Simulation summary

* planar-constrained hexagonal h-AlN with 8.33% of the cations replaced by Sr and 8.33% by Zr, stress-free, one quasi-random Al40Sr4Zr4N48 cell: r2SCAN+rVV10 (remark: not checked against measurements) lattice constant a 3.407 angstrom, cell length c 4.352 angstrom
* gaseous [ZnBr2]2, name: zinc dibromide dimer: binary-encounter-Bethe (BEB) theory on G0W0 levels//ωB97X-D3(BJ) (remark: not checked against measurements) total ionization cross section at an incident electron energy of 100 eV 20.5 Å², total ionization cross section at an incident electron energy of 200 eV 16.4 Å², total ionization cross section at an incident electron energy of 500 eV 10.1 Å², total ionization cross section at an incident electron energy of 1000 eV 6.30 Å²
* tantalum in Im-3m, F interstitial at a ⟨100⟩ edge dislocation, Burgers vector ⟨100⟩, line along ⟨011⟩, glide plane (011), one defect per 9.3 Å of line: DFT-PBEsol (remark: the same calculation in r2SCAN missed its lab check) defect–dislocation binding energy, positive for attraction 1.79 eV
* cubic yttrium oxide in Ia-3, Al_Y–Zr_Y complex, in its lowest form at each charge: DFT-r2SCAN (remark: the supercell may bias an open shell's anisotropy; not checked against measurements) min. slope of formation energy vs. (001) biaxial tensile strain across orientational variants of the defect, q = +2, EF = VBM 144 meV/%, maximum dE_f/dε over defect orientations for biaxial tensile strain in the (001) plane, q = +2, EF at the VBM 185 meV/%, rate of change of the formation energy with uniaxial-stress tensile strain along [110], q = +2, Fermi energy at the valence band edge, lowest value over orientations 39 meV/%, formation energy change per unit tensile strain under [110] uniaxial stress, highest value over orientations, q = +2, EF at the valence band maximum 85 meV/%
* h-La2O3(0001), bare, etch step CHF3(g) → CHF2 (on 1 La and 1 O) + F (on 3 La), with the surface's La-O formed (CHF3 breaking its C-F bond), 1.20 nm² cell: HSE06-D3(BJ)//r2SCAN+rVV10 (remark: not checked against measurements) adsorption energy E_ads before reaction (negative = exothermic) -0.35 eV, product energy relative to the separated reactants -1.95 eV
* aluminum arsenide in F-43m, substitutional Fe on the Al site at the Al-core 30° Shockley partial, Burgers vector 1/6⟨112⟩, line along ⟨110⟩, glide plane (111), core structure: glide set, with its core atoms paired along the line, one defect per 16.1 Å of line: DFT-r2SCAN (remark: this method missed its lab check in Si) Eb to the dislocation (q = 0, Eb > 0 attractive) 0.49 eV
* 1T-HfS2 (monolayer, free-standing), defect: Sn adatom: DFT-HSE06 (remark: such values missed their lab check) transition level ε(2+/+) measured from the VBM 1.49 eV, transition level ε(2+/+) measured down from the CBM 0.69 eV, defect level ε(+2/+1) with respect to the vacuum level -5.57 eV, transition level ε(+/0) measured from the VBM 1.85 eV, transition level ε(+/0) measured down from the CBM 0.33 eV, defect level ε(+1/0) with respect to the vacuum level -5.21 eV
* I/ZrN(100) with 7.2 I atoms nm⁻² adsorbed on the originally clean surface, reaction HI(g) → I(surface) + 1/2 H2(g), 0.84 nm² cell: RPBE//r2SCAN+rVV10 (remark: not checked against measurements) cumulative average reaction energy up to this coverage, starting from zero -1.18 eV
* non-crystalline In-Zn oxide of metal composition In:Zn = 1:5, In atom (bonded to 5 O; 3.32 Å from the defect) at an O vacancy (charge 0; the missing O was bonded to 4 Zn; nearest metals Zn at 1.6 Å, Zn at 1.8 Å, Zn at 1.8 Å, Zn at 2.2 Å and Zn at 2.7 Å): HSE06 on r2SCAN geometries (remark: such values missed their lab check, which had only other elements; a learned potential made the glass; it may ionize in a larger cell; the sign means little, as η is near 1) quadrupole coupling constant C_Q of ¹¹⁵In -156 MHz
* bixbyite indium oxide in Ia-3, N_O defect, net spin 0 μB at charge +1 and 1 μB at charge 0: DFT-r2SCAN (remark: one charge is never the lowest (negative U)) total mass-weighted distortion ΔQ (+1/0) 5.53 amu^½ Å, maximum ionic displacement between the +1 and 0 charge states 0.76 angstrom
* hydroxylated α-Al2O3(1-102) (4.1 terminal OH/nm², 4.1 bridging OH/nm²), Cl atom (bonded to Al of the surface; accepting 2 H bonds from O) of reacted SiH2Cl2 (split into ClH2Si (on O) and Cl (on Al)), coverage 0.82 per nm²: r2SCAN on r2SCAN+rVV10 geometries (remark: other products may be lower) net Bader charge of the chlorine atom in the ground state -0.76 e, final-state partial charge on Cl from Bader analysis, including the charge of the core hole 0.02 e, core-hole-induced increase in the adsorbate's Bader electron count (overestimates CT) 0.19
* uncovered (111) face of rhodium, Cl atom (bonded to W, and to Rh of the surface; one of 2 alike) of intact adsorbed WCl6, coverage 1.01 per nm²: PBEsol ΔSCF on r2SCAN+rVV10 geometries (remark: not checked against measurements; at best metastable, as a reacted form is lower) Cl 2p3/2 binding energy shift relative to Cl bonded to W in gas-phase WCl6 (work function of the adsorbate-free surface added) -1.79 eV
* iridium (100) surface with adsorbed OH, 1.19 nm² cell: rev-vdW-DF2 (remark: lies above a mixture of thinner and denser layers in rev-vdW-DF2) work function Φ at 3.4 nm⁻² 5.22 eV, average Bader charge per adsorbate at a coverage of 3.4 nm⁻² -0.41 e, work function Φ at 8.4 nm⁻² 4.54 eV, average Bader charge per adsorbate at a coverage of 8.4 nm⁻² -0.42 e, work function Φ at 10.1 nm⁻² 4.42 eV, average Bader charge per adsorbate at a coverage of 10.1 nm⁻² -0.42 e
* gallium arsenide, Mg_Ga–N_As complex, in its lowest form at each charge: DFT-HSE06 relaxation volume in charge state -1 with the Fermi level at the valence band maximum -24.4 Å3, V_rel (q = -1, EF = CBM) -43.3 Å3, sensitivity of the defect formation energy to biaxial tensile strain in the (001) plane, charge state -1, electron chemical potential at the VBM 126 meV/%, rate of change of the formation energy with uniaxial-stress tensile strain along [110], q = -1, Fermi energy at the valence band edge, lowest value over orientations 52 meV/%, formation energy change per unit tensile strain under [110] uniaxial stress, highest value over orientations, q = -1, EF at the valence band maximum 72 meV/%
* initially bare Ge(100), with buckled dimers (p(2×2)), then modified (added O: 3.1 per nm²), recoil ejection of Ge from the surface, kick along the outward normal to the Ge atom, which has 1 Ge-Ge and 3 Ge-O bonds to the surface and is outermost, 1.28 nm² cell at 0 K, one trajectory after a recoil of 4.322 eV: r2SCAN molecular dynamics (remark: may be off, as the trajectory didn't conserve energy well) off-normal angle of the GeO trajectory as it gets clear of the surface 56 °, tangential translational energy of the GeO fragment as it breaks free of the surface 0.41 eV, KE_rot + KE_vib of GeO as it clears the surface 0.02 eV, E_kin of the slab at the instant the ejected GeO clears the surface 0.42 eV, Δr_max of the slab atoms as the ejected GeO comes clear 0.38 angstrom
* α-quartz silica, Sn_Si–O_i complex, in its lowest form at each charge: DFT-HSE06 (remark: the supercell may bias an open shell's anisotropy; not checked against measurements) minimum eigenvalue of the elastic dipole tensor P(q = +1), electron chemical potential at the VBM (positive for a defect that expands the host) -1.6 eV, intermediate principal component of the defect elastic dipole in charge state +1, Fermi energy at the valence-band maximum, positive for a defect that expands the host 3.2 eV, largest eigenvalue of the defect force-dipole tensor at charge +1, with the Fermi level at the valence band edge (positive when the defect expands the lattice) 12.0 eV
* polar orthorhombic (Pca21) Hf0.5Zr0.5O2 with Al on 3.12% of the cation sites and H on 1.56% of the anion sites, stress-free, one quasi-random Zr16Hf15AlO63H cell: r2SCAN+rVV10 CN_eff(O) 3.4, average bond length lav of O 2.127 angstrom, CN_eff(H) 2.9, average bond length lav of H 2.047 angstrom
* clean Ag(111) single-crystal surface, ordered monolayer of the phosphonic acid C12H24F3O3P (R-PO(OH)2 → RPO3H* + ½ H2, R = 12,12,12-trifluorododecyl), 3.97 molecules per nm², 2 per cell: r2SCAN+rVV10 on rev-vdW-DF2 geometries (remark: not checked against measurements) grafting energy per molecule from the vapour onto the ungrafted surface (favourable when negative) -2.42 eV, work function of the unfunctionalized surface 4.55 eV
* AlN(10-10), with one OH on each top Al and one H on each top N, C atom (in C6H18N3Ti; bonded to 3 H and N; one of 6 alike) of the adsorbed product of the step O-H* + Ti(NMe2)4 → O-Ti(NMe2)3* + HNMe2, coverage 1.08 per nm²: HSE06 ΔSCF on r2SCAN+rVV10 geometries (remark: its lab check passed, but had no case like this; the surface is metastable, as it has a lower form; the product may have lower forms) EB(C 1s) (adsorbate-free surface E_vac = 0, calibrated to one experimental line) 290.70 eV
* platinum dialuminide in Fm-3m, atomic site-swapping disorder, long-range order parameter 0.00, where 1 is ordered and 0 random, atoms at rest, averaged over directions: r2SCAN + Kubo-Greenwood on PBEsol geometries (remark: not checked against measurements; the lattice partly rebuilt itself on relaxing; a cell changed shape, which a film might not allow) residual (zero-temperature) resistivity 155 micro-ohm cm
* amorphous In-Ga-Zn-O (In:Ga:Zn = 1:3:2), O atom (bonded to 1 In, 2 Ga and 1 Zn; 3.41 Å from the defect) at interstitial H (charge +1; as a hydroxyl; nearest metals Ga at 2.4 Å, Zn at 2.6 Å, Ga at 2.7 Å, Ga at 2.9 Å and Zn at 3.0 Å): DFT-r2SCAN (remark: not checked against measurements; a learned potential made the glass; without the cell's charged background, about 0.2 eV higher per unit of positive charge; with the core hole its sign may differ) initial-state ΔBE(O 1s) vs. the O mean in the defect-free film -0.03 eV, O 1s binding energy shift without final-state effects, relative to the same atom in the absence of the defect 0.01 eV
* amorphous In-Ga-Zn-O (In:Ga:Zn = 1:3:6), O atom (of a hydroxyl; neighbours Zn at 1.98 Å (which has 4 O), Zn at 2.15 Å (5 O), In at 2.33 Å (6 O); H at 0.983 Å; 0.98 Å from the defect) at interstitial H (charge +1; as a hydroxyl; nearest metals Zn at 2.4 Å, Zn at 2.4 Å, Zn at 2.5 Å, In at 2.8 Å and Ga at 2.8 Å), 1 eV broadening, energy scale calibrated to ZnO's measured peak: r2SCAN with a full core hole (remark: such values missed their lab check; a learned potential made the glass; includes a lasting rearrangement of the glass) O K-edge absorption onset at a cross section of 0.25 Mb 533.61 eV, absorption-weighted mean photon energy ⟨E⟩ at the O K edge from 528 to 548 eV 539.22 eV, energy position of peak 1 of 2 in the O K-edge X-ray absorption near-edge structure 536.4 eV, O K-edge absorption peak energy (2nd of 2 peaks) 539.1 eV
* bare β-Ga2O3 (010) surface, surface Ga atom (bonded to 3 O, and to Br of the adsorbate; 0.1 Å below the adsorbate-free surface's top heavy atom; Ga-O 1.81 to 1.87 Å, Ga-adsorbate Br 2.41 Å) beside reacted HBr (split into Br (on Ga) and H (on O)), coverage 0.73 per nm²: r2SCAN on r2SCAN+rVV10 geometries (remark: the surface is metastable, as it has a lower form; other products may be lower) net Bader charge of the gallium atom in the ground state 1.81 e, final-state partial charge on Ga from Bader analysis, including the charge of the core hole 2.13 e
* an extra Ru atom in amorphous La2O3, charge +2, Fermi level at mid-gap, mean over cells' lowest sites: DFT-r2SCAN (remark: not checked against measurements; a learned potential made the glass; the glass settled further in some cells) solution energy relative to bulk Ru 0.90 eV